DFT results

Within MACE-MPA-0 (machine-learned potential), MgLa2SnO6 (R-3, rhombohedral) is found to have a lowest optical phonon frequency at Γ (imaginary shown as negative) of -43.36 cm^-1.
Within AM05, AuSn (P6/mmm, hexagonal) is found to have a lowest optical phonon frequency at Γ (imaginary shown as negative) of -41.55 cm^-1.
AlIn3P3Sb (Pm) (+2.4% uniaxial strain along [100]) was studied in r2SCAN meta-GGA, where its lowest optical phonon frequency at Γ (imaginary shown as negative) equals 47.59 cm^-1.
Na3Ca3AsSb2 (P-62m) was studied in rVV10, where its lowest optical phonon frequency at Γ (imaginary shown as negative) equals 71.59 cm^-1.
Within rVV10, dehydroxylated pyrophyllite (Al2Si4O11) (P-1) (+2.25% biaxial strain in the (001) plane, other dimensions held) is found to have a lowest optical phonon frequency at Γ (imaginary shown as negative) of 89.36 cm^-1.
Nb4Ru3Mo2 (P-3m1, trigonal) was studied in DFT (PBEsol), where its lowest optical phonon frequency at Γ (imaginary shown as negative) equals 86.77 cm^-1, its phonon resistivity ρ_ph perpendicular to c at T = 300 K equals 74.46 μΩ-cm, its c-axis resistivity due to electron-phonon scattering at 300 K equals 44.99 μΩ-cm, its λ_e-ph equals 1.262 and its mean free path of electrons at 300 K equals 1.883 nm.
RbHS (P21/m) (+1.5% biaxial strain in the (010) plane) was studied in DFT (PBEsol), where its lowest optical phonon frequency at Γ (imaginary shown as negative) equals 30.58 cm^-1, its average high-frequency dielectric constant equals 2.887 and its direction-averaged n(0) equals 1.699.
Within r2SCAN meta-GGA, Mg2HgZnSe4 (R3m, rhombohedral) is found to have a lowest optical phonon frequency at Γ (imaginary shown as negative) of 22.39 cm^-1, a κ_l,avg (300 K) of 2.422 W/(m K), a lattice thermal conductivity perpendicular to the c axis at 300 K of 3.252 W/(m K) and a mean κ_lat of the monoisotopic crystal at T = 300 K of 2.494 W/(m K).
PH2F3 (Cmcm, orthorhombic) (at 0.5 GPa) was studied in HSE06+D3, where its lowest optical phonon frequency at Γ (imaginary shown as negative) equals -31.62 cm^-1.
Within DFT (PBEsol), Be4ZrTi (Immm, orthorhombic) is found to have a lowest optical phonon frequency at Γ (imaginary shown as negative) of 87.29 cm^-1.
Within r2SCAN+D3(BJ), Hf2ZrSeTe5 (P3m1, trigonal) (at 6 GPa) is found to have a lowest optical phonon frequency at Γ (imaginary shown as negative) of 30.43 cm^-1.
Within DFT (PBEsol), Nb5In (P4/mmm) (+3.6% biaxial strain in the (001) plane, other dimensions held) is found to have a lowest optical phonon frequency at Γ (imaginary shown as negative) of 85.39 cm^-1.
Within r2SCAN meta-GGA, Ga5AlP4Sb2 (Pmm2) is found to have a lowest optical phonon frequency at Γ (imaginary shown as negative) of 53.46 cm^-1.
W2IrRh (Pmm2, orthorhombic) was studied in HSE06 hybrid DFT, where its lowest optical phonon frequency at Γ (imaginary shown as negative) equals 62.80 cm^-1.
Within r2SCAN meta-GGA, Rb2GaH5 (I4mm) is found to have a lowest optical phonon frequency at Γ (imaginary shown as negative) of -310.7 cm^-1, an average high-frequency dielectric constant of 2.817 and a direction-averaged n(0) of 1.678.
Within HSE06 hybrid DFT, Mn2N (P63/mmc, hexagonal) (+3.6% biaxial (0001) strain at constant perpendicular cell length) is found to have a lowest optical phonon frequency at Γ (imaginary shown as negative) of 152.2 cm^-1.
Within r2SCAN+D3(BJ), BiSbSe3 (R3m, rhombohedral) (at 3 GPa) is found to have a lowest optical phonon frequency at Γ (imaginary shown as negative) of 50.94 cm^-1.
InGa3As3Sb (P3m1, trigonal) was studied in PET-MAD-S 1.6 (machine-learned potential), where its lowest optical phonon frequency at Γ (imaginary shown as negative) equals 41.95 cm^-1.
Ge5SSe3Te (R3m, rhombohedral) (at 6 GPa) was studied in MACE-MPA-0 (machine-learned potential) (remark: doubtful: this method may have relaxed the cell to another structure than the given one), where its lowest optical phonon frequency at Γ (imaginary shown as negative) equals 59.30 cm^-1.
NiSn (P63/mmc, hexagonal) (in the PtSn lattice) was studied in HSE06 hybrid DFT, where its lowest optical phonon frequency at Γ (imaginary shown as negative) equals 90.14 cm^-1.
Mg2Pb2SnS5 (R3m) was studied in r2SCAN meta-GGA, where its lowest optical phonon frequency at Γ (imaginary shown as negative) equals 34.12 cm^-1.
Within PET-OMAD-S (machine-learned potential), Nb4Ta3Mo2 (P-3m1) is found to have a lowest optical phonon frequency at Γ (imaginary shown as negative) of 69.72 cm^-1.
GaAs (applied [110]–[001] shear of +1.5%) was studied in Tersoff (force field), where its lowest optical phonon frequency at Γ (imaginary shown as negative) equals 348.8 cm^-1.
Within r2SCAN meta-GGA, Pb2MgSnSe4 (P2/m) (+2.25% uniaxial strain along [010]) is found to have a lowest optical phonon frequency at Γ (imaginary shown as negative) of 21.75 cm^-1.